Calculated properties

Q: What does PW6B95-D3(BJ)//ωB97X-D3(BJ) give for the gas-phase reaction Ru(EtCp)(dmpd) + Si(NH2)4 → Ru(dmpd)(NH2) + Si(NH2)3(cyclo[C(CH2CH3)CHCHCHCH]) (second reactant: a molecular model of an amino group; surface modeled: silicon nitride; dmpd: 2,4-dimethylpentadienyl) (remark: not checked against measurements)?
A: The reaction enthalpy at 298 K is 307.8 kJ/mol.

Task: estimate the DD-RSH-CAM result for interstitial Ti in magnesium zinc selenide MgZn7Se8 (F-43m) (ordered phase of the alloy) (remark: a lower state may be missing; less sure for a partly filled d or f shell; a charge may not be stable; this method missed its lab check).
Answer: transition level above valence band (+3/+2) 0.29 eV and transition level below conduction band (+3/+2) 2.91 eV

Q: What does rev-vdW-DF2 with HSE06 band edges give for interstitial Li in monoclinic As2Se3 (chemical potentials referenced to the elemental phases) (remark: a lower state may be missing; not checked against measurements)?
A: The formation energy with Fermi level in mid gap is -1.69 eV and the most stable charge with Fermi level in mid gap is 1 e.

Task: estimate the binary-encounter-Bethe (BEB) theory on G0W0 levels//ωB97X-D3(BJ) result for gaseous Ti(NEtMe)4 (name: tetrakis(ethylmethylamido)titanium) (remark: not checked against measurements).
Answer: electron-impact ionization rate coefficient (Maxwellian electrons, kT = 2 eV) 2.1e-15 m³/s, electron-impact ionization rate coefficient (Maxwellian electrons, kT = 3 eV) 1.4e-14 m³/s, electron-impact ionization rate coefficient (Maxwellian electrons, kT = 5 eV) 7.7e-14 m³/s and electron-impact ionization rate coefficient (Maxwellian electrons, kT = 10 eV) 3.8e-13 m³/s

Q: What does r2SCAN with a full core hole give for an O atom (of a hydroxyl; neighbours In at 2.13 Å (which has 6 O), In at 2.13 Å (5 O); H at 0.972 Å; 0.97 Å from the defect) at interstitial H (charge +1; as a hydroxyl; nearest metals In at 2.6 Å, In at 2.7 Å, Zn at 2.8 Å, Zn at 3.0 Å and In at 3.1 Å) in amorphous InGaZnO4 of low density (5.53 g/cm³) (1 eV broadening, energy scale calibrated to ZnO's measured peak) (remark: such values missed their lab check; a learned potential made the glass)?
A: The onset of the O K-edge absorption (where the cross-section reaches 0.25 Mb) is 533.65 eV, the centroid of the O K-edge absorption (over 528 to 548 eV) is 539.05 eV, the peak energy of the O K-edge absorption (1st of 2 peaks) is 535.4 eV and the peak energy of the O K-edge absorption (2nd of 2 peaks) is 538.6 eV.

Task: estimate the BEEF-vdW on rev-vdW-DF2 geometries result for an ordered monolayer of the amine C4H11N (R-NH2 → RNH2*, R = butyl) on Au(111) (clean surface) (remark: not checked against measurements; without the herringbone reconstruction; a small difference, which magnifies errors; at one density or more, not every molecule is bonded to the surface).
Answer: reaction energy per added molecule (on going from 3.92 to 4.58 per nm², negative if favourable) 0.3 eV and reaction energy per added molecule (on going from 4.58 to 5.49 per nm², negative if favourable) -1.2 eV

Task: estimate the r2SCAN on r2SCAN+rVV10 geometries result for a surface Cu atom (bonded to 8 Cu, and to Al of the adsorbate; level with the adsorbate-free surface's top heavy atom; one of 3 alike) beside the adsorbed product of the step AlMe3 → AlMe2* + Me* on adsorbate-free Cu (100) facet (adsorbate coverage of 0.99 per nm²) (remark: the product may have lower forms).
Answer: Bader charge of Cu (ground state) -0.27 e, Bader charge of Cu (with the core hole, counting its charge) 0.19 e and range of the initial-state Cu 2p3/2 shifts over the like atoms (highest less lowest) 0.12 eV

Q: What does HSE06 ΔSCF give for an N atom (bonded to 1 Al at 1.79 Å and 2 Ga at 1.84 to 1.85 Å; 0.0 Å from the defect's centre; 1.0 Å into the Al0.25Ga0.75N from the interface at the N face (000-1) of Al0.25Ga0.75N) at an N dangling bond (backed by two Ga and one Al) (charge -1; 1.0 Å into the Al0.25Ga0.75N from the interface at the N face (000-1) of Al0.25Ga0.75N) in a stack of SiO2 on the polar planes of Al0.25Ga0.75N (remark: atoms' shifts narrowly missed their lab check; one small model of the interface)?
A: The core-level N 1s binding-energy shift (relative to the same atom without the defect) is -2.89 eV.

Q: What does ωB97X-D3(BJ) give for an intermediate of the gas-phase ligand exchange Mo(CH2CHCH2)Cp(CO)2 + GeH4 → MoHCp(CO)2 + GeH3CH2CHCH2 (singlet spin state, its reacting bonds limited to the old molybdenum–carbon and the new molybdenum–hydrogen)?
A: The Mo-C distance (bond that the reaction breaks) is 2.28 Å, the Mo-C Mayer bond order (bond that the reaction breaks) is 0.99, the Ge-H distance (bond that the reaction breaks) is 2.38 Å, the Ge-H Mayer bond order (bond that the reaction breaks) is 0.08, the Mo-H distance (bond that the reaction forms) is 1.70 Å and the Mo-H Mayer bond order (bond that the reaction forms) is 0.72.

Task: estimate the RPBE at r2SCAN's lattice result for a substitutional N impurity at the O site complexed with a substitutional Al impurity at the In site in bixbyite In2O3 (C1-symmetric defect with net charge 0).
Answer: bond length N-Al (at the defect) 1.995 Å and mean distance from Al to 5 O neighbours (for the defect's Al) 1.984 Å

Q: What does PBEsol give for Rh (Fm-3m) (under [211] uniaxial tensile stress)?
A: The true tensile stress (at 1% tensile strain) is 4.46 GPa, the true tensile stress (at 2.5% tensile strain) is 10.5 GPa, the true tensile stress (at 5% tensile strain) is 18.9 GPa and the true tensile stress (at 7.5% tensile strain) is 25.2 GPa.

Task: estimate the HSE06 ΔSCF on r2SCAN+rVV10 geometries result for a surface O atom (bonded to 3 Hf, and to Hf of the adsorbate; 1.5 Å below the adsorbate-free surface's top heavy atom) beside reacted Hf(NMe2)4 (split into C6H19HfN3 (with H from the slab, on Hf and O) and C2H7N (with H from the slab, with no bond to the surface)) on hydroxylated monoclinic HfO2(-111) slab carrying 2.3 terminal OH groups, 2.3 bridging OH groups and 2.3 H2O molecules per square nanometer of surface (adsorbate coverage of 0.76 per nm²) (remark: its lab check passed, but had no case like this; other products may be lower).
Answer: core-level O 1s binding energy (from the vacuum level of the adsorbate-free surface, calibrated to one measured line) 534.75 eV and core-level O 1s binding-energy shift (relative to the substrate's own line) 0.03 eV

Task: estimate the r2SCAN result for an O atom (bonded to 2 Ga and 1 Zn; 3.39 Å from the defect) at an O vacancy (charge +2; the missing O was bonded to 2 Ga and 1 Zn; nearest metals Ga at 1.6 Å, Ga at 2.0 Å, Zn at 2.0 Å, Zn at 3.0 Å and Zn at 3.4 Å) in amorphous oxide of Ga and Zn in the atomic ratio 1:1 (remark: such values missed their lab check; a learned potential made the glass; includes a lasting rearrangement of the glass; the sign means little, as η is near 1).
Answer: quadrupole coupling C_Q of ¹⁷O 4.33 MHz and field-gradient asymmetry η 0.94

Task: estimate the HSE06 on r2SCAN geometries result for an O atom (bonded to 2 In and 2 Ga; 2.97 Å from the defect) (the lower in coupling of 2 such) at interstitial H (charge -1; as a hydroxyl; nearest metals Zn at 2.7 Å, Ga at 2.7 Å, Ga at 2.9 Å, In at 2.9 Å and Ga at 3.2 Å) in amorphous In-Ga-Zn oxide (In:Ga:Zn = 1:3:2) (remark: such values missed their lab check; a learned potential made the glass; metals trap two of the electrons, and in HSE06 such forms are almost never as stable as charge +1).
Answer: quadrupole coupling C_Q of ¹⁷O -1.30 MHz

Task: estimate the PBEsol result for Ti30Al45C25 as a non-crystalline solid (from a melt-quench simulation) (remark: some light atoms bonded to each other; a learned potential made the glass).
Answer: typical distance from C to the nearest C 2.87 Å, typical distance from C to the nearest Ti 2.07 Å, typical distance from C to the nearest Al 2.03 Å, typical distance from Ti to the nearest Ti 2.88 Å, typical distance from Ti to the nearest Al 2.68 Å and typical distance from Al to the nearest Al 2.63 Å

Task: estimate the r2SCAN result for interstitial F complexed with C at a substitutional site in diamond-cubic Ge (at the measured lattice, charge +1, Cs symmetry, atom: the defect's F, with 2 Ge as neighbours).
Answer: single-atom (Einstein) wavenumber (stiffest axis, with all other atoms held) 484 cm-1, single-atom (Einstein) wavenumber (middle axis, with all other atoms held) 190 cm-1 and single-atom (Einstein) wavenumber (softest axis, with all other atoms held) 101 cm-1